DFT results

compound	space group	method	remark	result
In3Ga2As5	Imm2	r2SCAN	-	maximum zone-centre vibrational frequency of the computational cell 251.8 cm⁻¹
Mn1 S4 Sn1 Tl2	No. 121	r2SCAN	-	maximum zone-centre vibrational frequency of the computational cell 356.3 cm⁻¹
Cd2 O1 S1	No. 115	r2SCAN	-	maximum zone-centre vibrational frequency of the computational cell 408.8 cm⁻¹
C2 Hf1 Ti2	No. 71	PET-OMat-S (machine-learned potential)	-	maximum zone-centre vibrational frequency of the computational cell 626.6 cm⁻¹
GaSc3N4	C2/m	HSE06	-	maximum zone-centre vibrational frequency of the computational cell 671.0 cm⁻¹
K1 Na2 Rb1 S3 Se1 Zr1	No. 8	r2SCAN	-	maximum zone-centre vibrational frequency of the computational cell 383.3 cm⁻¹
Si1 Ta5	No. 10	PET-OMat-S (machine-learned potential)	doubtful	maximum zone-centre vibrational frequency of the computational cell 308.8 cm⁻¹
ordered Sn0.125Ge0.125Si0.75	No. 6	GFN1-xTB (tight binding)	-	maximum zone-centre vibrational frequency of the computational cell 470.1 cm⁻¹; ΔE_mix vs. Pmm2 GeSi3 and Pmm2 SnSi3 -28.25 meV atom⁻¹